DFT results

Q: What does r²SCAN give for Sc4As3Se (space group Cmmm) (constrained to the Sc4As3S lattice)?
A: The density of states within about 0.2 eV of the Fermi energy is 0.228 states/eV per atom.

Q: What does rMS-RPBEl give for Rb2NaAgTiSe4 (space group C222)?
A: The cell volume per atom is 34.4 A^3/atom.

Q: What does r²SCAN give for Li2HgGeS2Te2 (space group C2) (remark: doubtful)?
A: The harmonic mean of the directional hole effective masses is 0.530 m₀.

Q: What does r2SCAN+D3(BJ) give for Sr2Ca4TeSe5 (space group C2)?
A: The ⟨ε∞⟩ is 5.100 and the long-wavelength refractive index n∞ averaged over polarisation directions is 2.258.

Q: What does GGA-PBEsol give for K2AgRhF6 (space group Fm-3m)?
A: The ⟨ε∞⟩ is 3.626, the long-wavelength refractive index n∞ averaged over polarisation directions is 1.904 and the birefringence Δn (ne − no) is 0.000.

Q: What does r²SCAN give for Ti2TaVC4 (space group R-3m)?
A: The enthalpy of formation is -0.88 eV per atom.

Q: What does r²SCAN give for ordered In0.2Al0.8As0.2Sb0.8 (space group R3m) (ε_[11-20] = -0.75%, uniaxial)?
A: The mean transverse strain ε_trans is 0.184 %.

Task: estimate the PET-OMat-S (machine-learned potential) result for Ba2TlTaO6 (space group Fm-3m) (ε_[001] = +1.6%, uniaxial).
Answer: energy relative to the unstrained structure 1.762 meV/atom and uniaxial stress σ (positive in tension) 2.212 GPa

Q: What does GGA-PBEsol give for NbSbP2O10 (space group P4mm)?
A: The softest optical mode frequency at q = 0 (negative if unstable) is -80.64 cm^-1, the ⟨ε∞⟩ is 4.083, the long-wavelength refractive index n∞ averaged over polarisation directions is 2.021 and the birefringence Δn (ne − no) is 0.004.

Q: What does WC give for RuLiZn2 (space group Fm-3m)?
A: The density of states within about 0.2 eV of the Fermi energy is 0.457 states/eV per atom.

Q: What does GGA-PBEsol give for ordered Zn0.25Cd0.75S (space group I-42m) (remark: without LO-TO splitting)?
A: The highest-frequency Γ mode without LO–TO splitting is 302 cm^-1.

Q: What does SevenNet-0 (machine-learned potential) give for Pt6InSi (space group P4/mmm)?
A: The Hill shear modulus is 28.87 GPa, the Hill Young's modulus EH is 83.05 GPa, the elastic constant C11 is 246.6 GPa, the elastic constant C12 is 220.7 GPa, the elastic constant C13 is 207.4 GPa and the elastic constant C33 is 260.6 GPa.

Task: estimate the LDA result for Ga2NAs (space group R3m).
Answer: cell volume per atom 16.5 A^3/atom

Q: What does GGA-PBEsol give for BaMn2Sb2 (space group I4/mmm) (+1% uniaxial strain along [100]) (remark: not the ground state)?
A: The net magnetic moment μ is 1.42 μB/atom.

Task: estimate the LDA (VWN) result for SrBaPCl (space group P3m1).
Answer: electron effective mass 0.31 m₀

Task: estimate the HSE result for L12 Pt3In (space group Pm-3m) (-0.8% biaxial strain in the (111) plane) (remark: without LO-TO splitting).
Answer: highest-frequency Γ mode without LO–TO splitting 191 cm^-1